First-principles data

crystal  space group  case  functional  remark  result
zinc blende AsGa  -  point defect Bi_{Ga}, lowest-energy structure taken separately for each charge  DD-r2SCAN  -  isotropic elastic dipole in charge state +1 with the Fermi level at the VBM (positive for lattice expansion) 10.3 eV
bcc Ta  -  point defect P_{Ta}  r2SCAN meta-GGA  the same calculation in PBEsol missed its lab check  isotropic elastic dipole (positive for lattice expansion) -7.3 eV
zinc blende Si₀.₅Ge₀.₅  -  point defect Tc_{Si}, ordered phase of the alloy, minimum-energy defect configuration at each q  DD-r2SCAN  not checked against measurements  isotropic elastic dipole in charge state -1 with the Fermi level at the VBM (positive for lattice expansion) 1.1 eV
C  Fd3̄m  point defect Mo_{C}, lowest-energy structure taken separately for each charge  r2SCAN meta-GGA  -  principal value of the isotropic elastic dipole tensor, P, for q = 0 (positive = expansive) 40.8 eV